Computed values

* amorphous SiO2 with 4.1 OH per nm², etch step (*O)SiF3 + HF(g) + NH3(g) → *OH + NH3(g) + SiF4(g) (HF breaking the last Si-O back bond, with NH3 as the proton's relay; once the site has reacted with 2 HF), at a site where one Si atom starts bonded to F at 1.57, F at 1.57, F at 1.57, O at 1.59 Å, 1.45 nm² cell: ωB97M-V//r2SCAN+rVV10 (remark: r2SCAN+rVV10 missed its lab check on barriers; a higher saddle may lie on the way; a lower path may exist; one patch of a glass that a learned potential made; one site of one small amorphous model; the saddle covers only a later part of the step; the saddle covers only part of the step; the saddle may be that of another motion; the surface is metastable, as it has a lower form) energy barrier of the back reaction from the adsorbed products 0.15 eV
* β-Si₃N₄(0001) terminated with 6.0 NH₂ and 6.0 NH groups per nm², reaction N-AlMe(OiPr)* + NH3 → N-Al(NH2)(OiPr)* + CH4 (co-reactant's ligand exchange; following N-H* + AlMe2(OiPr) → N-AlMe(OiPr)* + CH4; the grafted Al is bonded to one N and two NH2 of the surface), lateral cell area of 1.50 nm²: rev-vdW-DF2//r2SCAN+rVV10 (remark: r2SCAN+rVV10 missed its lab check on barriers; a lower path may exist) E_rev‡, largest minimum-to-saddle rise 1.89 eV